{"formula": "tetragonal Y₅PtTe₄", "sg": "#139", "case": "(110) surface, 6.0 Å film", "xc": "vdW-DF-cx", "remark": "doubtful: it includes the strain energy of another functional's geometry", "specific surface energy [J/m2]": 0.7}
{"formula": "orthorhombic Pt₅Ag₃", "sg": "#38", "xc": "r2SCAN", "calculated E_gap [eV]": 0.0}
{"formula": "orthorhombic NbIr", "sg": "#51", "experimental value": "NbIr (phase not stated): band gap = 0 eV (a metal, no gap)", "xc": "HISS", "calculated E_gap [eV]": 0.0}
{"formula": "CsCl-type cobalt monosilicide", "case": "Au on the Co site (Au_Co), 3.7% Au", "xc": "r2SCAN", "DOS near EF (about ±0.4 eV) [states/eV per atom]": 0.510, "spin polarization near the Fermi level [%]": -60.95, "net magnetic moment of the simulation cell (spin only) [Bohr magnetons]": 22.76, "maximum local spin moment [Bohr magnetons]": 0.975}
{"formula": "rhombohedral BaPb₃", "sg": "#166", "xc": "HSE12s", "DOS near EF (about ±0.4 eV) [states/eV per atom]": 0.440}
{"formula": "trigonal PS₂", "sg": "#164", "xc": "r2SCAN+D3(BJ)", "bulk modulus [GPa]": 50}
{"formula": "δ-AuSn", "case": "Ru on the Au site (Ru_Au), 1 in 16", "xc": "HSE06", "remark": "doubtful", "ΔE_sub [eV]": 0.2}
{"formula": "tetragonal YRhPO", "sg": "#129", "case": "(100) surface, 7.8 Å film", "xc": "HSE06", "ionization energy [eV]": 4.3}
{"formula": "monoclinic RbTiSe₂", "sg": "#15", "case": "(001) surface, 11.0 Å film", "xc": "r2SCAN+rVV10", "EA [eV]": 4.0}
{"formula": "orthorhombic ordered GaP₀.₂As₀.₈", "sg": "#44", "case": "(100) surface, 6.0 Å film", "xc": "r2SCAN", "EA [eV]": 4.8}
{"formula": "tetragonal Ca₂MgRh₄As₃", "sg": "#115", "case": "Si on the As site (Si_As) (4-fold site), 1 in 12", "xc": "MACE-MPA-0 (machine-learned potential)", "ΔE_sub [eV]": -0.1}
{"formula": "monoclinic Mg₈LaZn₄", "sg": "#12", "case": "Al on the Mg site (Al_Mg) (12-fold site), 1 in 16", "xc": "PBEsol", "DOS near EF (about ±0.4 eV) [states/eV per atom]": 0.363}